rev-vdW-DF2 run on Cu on Pt's site in free-standing monolayer 1T-PtSe2 (remark: such values missed their lab check) finished: transition level ε(+/0) measured from the VBM = -0.08 eV, transition level ε(+/0) measured down from the CBM = 1.38 eV, (+1/0) charge transition level relative to the vacuum level = -5.94 eV, transition level ε(0/-) measured from the VBM = 0.94 eV, transition level ε(0/-) measured down from the CBM = 0.36 eV, (0/-1) charge transition level relative to the vacuum level = -4.92 eV
DD-r²SCAN run on wurtzite aluminum nitride, Zr_Al, net spin 0 μB at charge +1 and 1 μB at charge 0 finished: transition level ε(+/0) measured from the VBM = 5.10 eV, transition level ε(+/0) measured down from the CBM = 1.55 eV
r²SCAN+rVV10+SOC run on free-standing single layer of 2H-MoSe2 with one Mo atom removed (remark: such values missed their lab check) finished: transition level ε(-/2-) measured from the VBM = 1.78 eV, transition level ε(-/2-) measured down from the CBM = -0.32 eV, (-1/-2) charge transition level relative to the vacuum level = -3.70 eV
r²SCAN with HSE06 band edges + a polaron self-interaction correction run on rutile titanium dioxide, P_Ti (remark: the host's gap is unsure; this method missed its lab check) finished: transition level ε(+/0) measured from the VBM = 3.07 eV, transition level ε(+/0) measured down from the CBM = 0.31 eV
G₀W₀@r²SCAN + r²SCAN relaxation energies run on rhombohedral aluminum fluoride, As_Al (remark: a charge may not be stable; the host's gap may be too narrow; not converged with the cell's size; not checked against measurements) finished: transition level ε(0/-) measured from the VBM = 10.84 eV
r²SCAN with HSE06 band edges run on cuprite (cuprous oxide), Pd_Cu (remark: spin-orbit coupling matters here, and is left out; less sure for a partly filled d or f shell) finished: transition level ε(+/0) measured from the VBM = 0.73 eV, transition level ε(+/0) measured down from the CBM = 1.31 eV, transition level ε(0/-) measured from the VBM = 1.43 eV, transition level ε(0/-) measured down from the CBM = 0.61 eV
r²SCAN run on O interstitial in an amorphous Ga-Zn mixed oxide (Ga:Zn = 1:5 by moles of metal), at a site where it rests at charge 0 as a peroxide ion, with O bonded to Zn at 2.01 Å, Zn at 2.05 Å, Zn at 2.08 Å, and O bonded to Zn at 2.00 Å, Zn at 2.14 Å (remark: a learned potential made the glass; not checked against measurements, and a related check on crystals missed; one site in one model; includes a lasting rearrangement of the glass) finished: transition level ε(0/2-) measured from the VBM = 0.48 eV
r²SCAN run on 4H-silicon carbide, nearest-neighbor H_i–B_Si pair, in its lowest form at each charge (remark: not checked against measurements) finished: transition level ε(0/-) measured from the VBM = 2.60 eV, d(ET − EV)/dp, 0/-1 level = 5 meV/GPa, pressure coefficient of EC − ε(0/-1) = -3 meV/GPa
DD-RSH-CAM run on rhombohedral indium gallium zinc oxide [No. 160], K_Ga (remark: the host's gap may be too wide) finished: transition level ε(0/-) measured from the VBM = 1.01 eV, transition level ε(0/-) measured down from the CBM = 3.45 eV, transition level ε(-/2-) measured from the VBM = 2.91 eV, transition level ε(-/2-) measured down from the CBM = 1.55 eV
dielectric-dependent range-separated hybrid r²SCAN run on aluminum adatom on a free-standing trigonal-prismatic (2H) WS2 monolayer (remark: a shallow level, mostly set by the cell's size; depends on the cell's size; such values missed their lab check) finished: transition level ε(+/0) measured from the VBM = 2.10 eV, transition level ε(+/0) measured down from the CBM = 0.83 eV, (+1/0) charge transition level relative to the vacuum level = -4.33 eV
DD-r²SCAN run on hexagonal gallium nitride, Ti_i, net spin 1 μB at charge +3 and 2 μB at charge +2 finished: transition level ε(3+/2+) measured from the VBM = 2.04 eV, transition level ε(3+/2+) measured down from the CBM = 1.65 eV
r²SCAN+rVV10+SOC run on Fe_W–V_Se complex in free-standing monolayer 2H-WSe2 (remark: such values missed their lab check) finished: transition level ε(-/2-) measured from the VBM = 1.76 eV, transition level ε(-/2-) measured down from the CBM = -0.34 eV, (-1/-2) charge transition level relative to the vacuum level = -3.33 eV
HSE06 run on substrate-free 1L h-BN with one adsorbed F atom (remark: such values missed their lab check) finished: transition level ε(0/-) measured from the VBM = 1.35 eV, (0/-1) charge transition level relative to the vacuum level = -5.22 eV
r²SCAN+rVV10 run on H_ad–Ta_Mo complex, free-standing 2H-phase MoTe2 single layer (remark: the same atoms are lower as another defect; such values missed their lab check) finished: transition level ε(0/-) measured from the VBM = 1.41 eV, transition level ε(0/-) measured down from the CBM = -0.24 eV, (0/-1) charge transition level relative to the vacuum level = -3.67 eV
HSE06 run on zinc-blende aluminum antimonide, Mo_i (remark: a lower state may be missing; spin-orbit coupling matters here, and is left out; less sure for a partly filled d or f shell; a charge may not be stable; this method missed its lab check) finished: transition level ε(2+/+) measured from the VBM = 0.07 eV, transition level ε(2+/+) measured down from the CBM = 1.68 eV
r²SCAN+rVV10 with HSE06 band edges + a hydrogenic model with r²SCAN's band mass run on 3R-molybdenum disulfide, As_S, on the 3a site with 3 Mo neighbours at a mean 2.40 Å (remark: this method missed its lab check) finished: transition level ε(0/-) measured from the VBM = 0.08 eV, transition level ε(0/-) measured down from the CBM = 1.34 eV
DD-RSH-CAM run on C-type dysprosium oxide, P_i (remark: a lower state may be missing; an unsure finite-size correction; the host's gap may be too wide; this method missed its lab check; 4f levels left out) finished: transition level ε(5+/3+) measured from the VBM = 3.20 eV, transition level ε(5+/3+) measured down from the CBM = 3.53 eV
DD-r²SCAN run on monoclinic hafnium oxide [No. 14], Au_Hf, net spin 0 μB at charge -3 and 1 μB at charge -4 (remark: it has rearranged away from the named sites; one charge is never the lowest (negative U)) finished: transition level ε(3-/4-) measured from the VBM = 5.95 eV, transition level ε(3-/4-) measured down from the CBM = 0.63 eV
r²SCAN+rVV10 run on Cu adsorbed on free-standing single-layer InSe (remark: the same atoms are lower as another defect; such values missed their lab check) finished: transition level ε(+/0) measured from the VBM = 1.58 eV, transition level ε(+/0) measured down from the CBM = 0.49 eV, (+1/0) charge transition level relative to the vacuum level = -4.69 eV, transition level ε(0/-) measured from the VBM = 1.77 eV, transition level ε(0/-) measured down from the CBM = 0.30 eV, (0/-1) charge transition level relative to the vacuum level = -4.50 eV
r²SCAN with HSE06 band edges run on wurtzite zinc oxide [No. 186], P_O (remark: the host's gap may be too narrow; this method missed its lab check) finished: transition level ε(0/-) measured from the VBM = 1.85 eV, transition level ε(0/-) measured down from the CBM = 0.69 eV [experimental value: ZnO (P63mc): defect level above the valence band 0.13 eV (for P, acceptor, O site), defect level above the valence band 127 meV, or 0.127 eV (for P, acceptor, photoluminescence)]
dielectric-dependent range-separated hybrid r²SCAN run on titanium adatom on a free-standing trigonal-prismatic (2H) WTe2 monolayer (remark: a charge is only barely stable; such values missed their lab check) finished: transition level ε(2+/+) measured from the VBM = 0.02 eV, transition level ε(2+/+) measured down from the CBM = 1.88 eV, (+2/+1) charge transition level relative to the vacuum level = -5.18 eV
DD-RSH-CAM run on CuAu-ordered AlAs2Ga, Ag_Ga, an ordered alloy (remark: less sure for a partly filled d or f shell) finished: transition level ε(0/-) measured from the VBM = 0.52 eV, transition level ε(0/-) measured down from the CBM = 1.52 eV, transition level ε(-/2-) measured from the VBM = 0.87 eV, transition level ε(-/2-) measured down from the CBM = 1.17 eV
HSE06 run on HfZrO4 [P-1], N on O's site, an ordered alloy, on the 2i site with 1 Hf + 2 Zr + 1 O neighbours at a mean 2.20 Å (remark: the host's gap may be too narrow; not checked against measurements) finished: transition level ε(4+/2+) measured from the VBM = 1.44 eV, transition level ε(4+/2+) measured down from the CBM = 4.01 eV
r²SCAN+rVV10 run on a vacancy of S beside a vacancy of S in the same plane in free-standing monolayer 1T-PtS2 (remark: an unsure charge correction; such values missed their lab check) finished: transition level ε(2+/+) measured from the VBM = -0.56 eV, transition level ε(2+/+) measured down from the CBM = 2.63 eV, (+2/+1) charge transition level relative to the vacuum level = -7.24 eV
r²SCAN+rVV10+SOC run on an adatom of F on free-standing monolayer 1T-ZrS2 (remark: depends on the cell's size; the same atoms are lower as another defect; one charge is never the lowest in HSE06 (negative U); such values missed their lab check) finished: transition level ε(+/0) measured from the VBM = -0.12 eV, transition level ε(+/0) measured down from the CBM = 1.62 eV, (+1/0) charge transition level relative to the vacuum level = -6.88 eV
r²SCAN with HSE06 band edges run on B-Ta2O5 [C2/c], Ge on Ta's site (remark: a charge may not be stable; the host's gap is unsure; the carriers probably lie mostly on the host's atoms; this method missed its lab check) finished: transition level ε(0/-) measured from the VBM = 1.04 eV, transition level ε(0/-) measured down from the CBM = 3.70 eV, transition level ε(-/3-) measured from the VBM = 4.41 eV, transition level ε(-/3-) measured down from the CBM = 0.33 eV
r²SCAN+rVV10+SOC run on S-site Ge in free-standing 1T-HfS2 single layer (remark: depends on the cell's size; such values missed their lab check) finished: transition level ε(+/0) measured from the VBM = 1.10 eV, transition level ε(+/0) measured down from the CBM = 0.47 eV, (+1/0) charge transition level relative to the vacuum level = -5.54 eV
r²SCAN with HSE06 band edges run on diamond cubic silicon, Re_Si (remark: spin-orbit coupling matters here, and is left out; less sure for a partly filled d or f shell) finished: transition level ε(+/0) measured from the VBM = 0.13 eV, transition level ε(+/0) measured down from the CBM = 1.01 eV, transition level ε(0/-) measured from the VBM = 0.48 eV, transition level ε(0/-) measured down from the CBM = 0.66 eV [experimental value: Si (Fd-3m): defect level below the conduction band 0.35 eV (single crystal, for Re, donor, DLTS), defect level below the conduction band 0.07 eV (single crystal, for Re, acceptor, DLTS)]
r²SCAN+rVV10+SOC run on C_S point defect in suspended monolayer GaS (remark: such values missed their lab check) finished: transition level ε(2+/+) measured from the VBM = -0.60 eV, transition level ε(2+/+) measured down from the CBM = 3.41 eV, (+2/+1) charge transition level relative to the vacuum level = -7.09 eV, transition level ε(+/0) measured from the VBM = -0.06 eV, transition level ε(+/0) measured down from the CBM = 2.86 eV, (+1/0) charge transition level relative to the vacuum level = -6.55 eV
HSE06 run on cubic magnesium oxide [No. 225], nearest-neighbor Vac_Mg–N_O pair, in its lowest form at each charge (remark: not checked against measurements) finished: transition level ε(+/-) measured from the VBM = 2.01 eV, d(ET − EV)/dp, +1/-1 level = -9 meV/GPa, pressure coefficient of EC − ε(+1/-1) = 73 meV/GPa
HSE06 run on low quartz (silica), Se_O (remark: the host's gap may be too narrow) finished: transition level ε(+/0) measured from the VBM = 2.12 eV, transition level ε(+/0) measured down from the CBM = 5.71 eV
r²SCAN run on N on O's site in amorphous In-Ga-Zn oxide (In:Ga:Zn = 3:1:2), at an O site originally bonded to In at 2.07 Å, In at 2.13 Å, In at 2.15 Å (remark: a learned potential made the glass; not checked against measurements, and a related check on crystals missed; one site in one model; includes a lasting rearrangement of the glass; in a larger cell the conduction band may take its electrons) finished: transition level ε(+/-) measured from the VBM = 1.31 eV